Calculated properties

When H in an interstitial position in CaBi₆V₄O₂₀ (P1̄) is calculated with r2SCAN with HSE06 band edges, the ZPL energy for hole capture by the 0 charge state is 2.90 eV, the lattice relaxation energy for hole capture by the 0 charge state is 1.08 eV, the mean energy of the phonons coupled to hole capture by a centre of charge 0 is 73 meV, the classical hole capture barrier from the configuration coordinate diagram (initial charge 0) is 0.76 eV, the luminescence peak if a centre of charge 0 captures a hole radiatively is 1.82 eV and the photoluminescence linewidth at 300 K for recombination of a valence-band hole with the defect in charge state 0 is 0.70 eV.
We ran r2SCAN+rVV10 on the (102̄) facet of Ti₂Te₃ (P2₁/m) (top layer Te, then Te, Ti and Ti) and found that its surface energy γ is 0.5 J/m2.
When a random alloy of Y5Ir0.5Rh1.5In4 (Pbam) is calculated with r²SCAN, the alloy formation energy relative to the end members is -0.7 meV/atom, the regular-solution interaction parameter is -0.020 eV per shared site, the D_calc is 7.24 g/cm³ and the relative volume of mixing ΔV_mix/V_Vegard is 0.0 %.
We ran HSE on a pair made of Al-site Y and an Al vacancy in AlN (remark: Y_Al–v_Al can rearrange into a lower defect) and found that its (0/-) thermodynamic transition level above the valence band edge is 1.68 eV, its (0/-) thermodynamic transition level below the conduction band edge is 3.92 eV, its (-/2-) thermodynamic transition level above the valence band edge is 2.29 eV, its (-/2-) thermodynamic transition level below the conduction band edge is 3.31 eV, its (2-/3-) thermodynamic transition level above the valence band edge is 2.84 eV and its (2-/3-) thermodynamic transition level below the conduction band edge is 2.76 eV.
We ran r²SCAN on the (100) facet of NiCr₂Se₄ (C2/m) (top layer half a plane of Ni, then Se) and found that its scalar surface stress ½ Tr f (positive if tensile) is 0.4 N/m.
When a random alloy of Gd₁.₁₆₇Y₁.₈₃₃GaO₆ (Cmc2₁) is calculated with r²SCAN, the alloy formation energy relative to the end members is 1.3 meV/atom, the regular-solution interaction parameter is 0.019 eV per shared site, the D_calc is 6.31 g/cm³ and the relative volume of mixing ΔV_mix/V_Vegard is 0.0 %.
We ran r2SCAN with HSE06 band edges on F on O's site in post-perovskite MgGeO3 (Cmcm) (site 4c at 0 0.92 0.25, in the growth that favours it most) (remark: further charges may be stable) and found that its charge-state +1 formation energy (EF at the VB maximum) is -2.30 eV and its charge-state -1 formation energy (EF at the VB maximum) is 7.17 eV.
We ran r²SCAN on the (110) facet of CuInSiS₄ (I4̄) (top layer S, then CuIn, from the bulk band edges) and found that its electron affinity (EA) is 4.5 eV.
When a Si-on-Cu antisite in Y₃CuSiS₇ (P6₃) is calculated with r2SCAN with HSE06 band edges (remark: further charges may be stable), the ZPL energy for hole capture by the +1 charge state is 1.60 eV, the lattice relaxation energy for hole capture by the +1 charge state is 0.39 eV, the mean energy of the phonons coupled to hole capture by a centre of charge +1 is 38 meV, the lower bound on the electron–phonon coupling strength (Huang–Rhys S) for hole capture at defect charge +1 is 10.2, the classical hole capture barrier from the configuration coordinate diagram (initial charge +1) is 0.92 eV and the luminescence peak if a centre of charge +1 captures a hole radiatively is 1.20 eV.
When Si-site Al in CaGeSiO₅ (C2/c) is calculated with r2SCAN with HSE06 band edges (remark: further charges may be stable), the ZPL energy for electron capture by the 0 charge state is 4.31 eV, the reorganization energy for electron capture by the q = 0 defect is 1.40 eV, the average phonon energy ⟨ħω⟩ for electron trapping at a defect of charge 0 is 64 meV, the Huang–Rhys factor (lower bound) for electron capture in the 0 charge state is 21.8, the classical energy barrier to non-radiative electron capture by the defect in charge state 0 is 1.52 eV and the Eem (radiative e⁻ capture, initial charge 0) is 2.91 eV.
When Co in an interstitial position in WO₃ (P2₁/c) is calculated with HSE, the ZPL energy for electron capture by the +3 charge state is 2.27 eV, the reorganization energy for electron capture by the q = +3 defect is 0.97 eV, the average phonon energy ⟨ħω⟩ for electron trapping at a defect of charge +3 is 68 meV, the Huang–Rhys factor (lower bound) for electron capture in the +3 charge state is 14.1, the classical energy barrier to non-radiative electron capture by the defect in charge state +3 is 0.44 eV and the Eem (radiative e⁻ capture, initial charge +3) is 1.30 eV.
When a random alloy of Nb0.25V0.75 (Im-3m) is calculated with r²SCAN, the alloy formation energy relative to the end members is 48.6 meV/atom, the regular-solution interaction parameter is 0.259 eV per shared site, the D_calc is 7.04 g/cm³ and the relative volume of mixing ΔV_mix/V_Vegard is 1.0 %.
When the (210) facet of Rh₂Sn (Pnma) (top layer RhSn, then Rh) is calculated with r²SCAN, the surface relaxation Δz of the outer Sn atoms (relative to the slab center, outward positive) is 0.08 Å and the surface relaxation Δz of the outer Rh atoms (relative to the slab center, outward positive) is -0.19 Å.
When an As vacancy in Rb₂Mg₅As₄ (Cmcm) (at (0, 0.27, 0.1), Wyckoff 8f) is calculated with r2SCAN+rVV10 with HSE06 band edges, the ZPL energy for electron capture by the +2 charge state is 1.69 eV, the reorganization energy for electron capture by the q = +2 defect is 0.36 eV, the average phonon energy ⟨ħω⟩ for electron trapping at a defect of charge +2 is 26 meV, the Huang–Rhys factor (lower bound) for electron capture in the +2 charge state is 14.1, the classical energy barrier to non-radiative electron capture by the defect in charge state +2 is 1.22 eV and the Eem (radiative e⁻ capture, initial charge +2) is 1.33 eV.
When the (010) facet of BaRhIn₂ (Cmcm) (top layer Ba, then 2 In) is calculated with r²SCAN, the scalar surface stress ½ Tr f (positive if tensile) is 0.8 N/m.
When Sc vacancy in Sm2CoScO6 (P21/c) is calculated with r2SCAN with HSE06 band edges, the no. of unpaired electrons for defect charge -2 is 1 and the no. of unpaired electrons for defect charge -3 is 0.00.
We ran r2SCAN with HSE06 band edges on S-site Cl in zinc-blende ZnS (F4̄3m) (optimal growth conditions for forming the defect) (remark: further charges may be stable) and found that its charge-state +1 formation energy (EF at the VB maximum) is -1.41 eV and its charge-state 0 formation energy (EF at the VB maximum) is 1.92 eV.
We ran DD-RSH-CAM on Sn-site Cd in tetragonal rutile SnO₂ (remark: further charges may be stable) and found that its emission FWHM at 300 K for electron capture in charge state -1 is 0.53 eV.
We ran HSE on the (101) facet of Sr₂MgRhO₆ (I4/m) (top layer half a plane of Mg, then O, from the bulk band edges) and found that its electron affinity (EA) is 4.0 eV.
We ran r2SCAN with HSE06 band edges on K-site Ba in K₂UO₄ (I4/mmm) and found that its ZPL energy for hole capture by the 0 charge state is 2.84 eV, its lattice relaxation energy for hole capture by the 0 charge state is 0.36 eV, its luminescence peak if a centre of charge 0 captures a hole radiatively is 2.48 eV and its photoluminescence linewidth at 300 K for recombination of a valence-band hole with the defect in charge state 0 is 0.32 eV.
We ran HSE on interstitial B (Bᵢ) diffusion in Si (+1 charge state) and found that its migration barrier for 3D percolation is 0.75 eV.
When the (001) surface of Y4Hf3O12 (P-1) (ending in 2 O over Hf, from the bulk band edges) is calculated with HSE, the electron affinity (EA) is 1.7 eV.
When the (10-17) surface of As2Te2S (R-3m) (ending in Te over As, from the bulk band edges) is calculated with r2SCAN+rVV10, the E_vac − E_VBM is 5.2 eV.
We ran PBE0 on a pair made of O-site N and an O vacancy in rutile GeO₂ (remark: N_O–v_O(+4) may not be converged) and found that its pair binding energy (N_O•• + V_O•• ⇌ (N_O–V_O)••••, positive if bound) is 0.19 eV.